First-principles data

Task: estimate the MS1 result for Li on the Ga site in Ca₃GaIr₂ (R3̄c, #167) (1-in-4 replacement) (remark: doubtful: it includes the strain energy of another functional's geometry).
Answer: substitution energy E_sub 1.88 eV

Task: estimate the DFT-r2SCAN result for a sheet of VMoNbS6 (Cm) (2 layers).
Answer: calculated bandgap 0.00 eV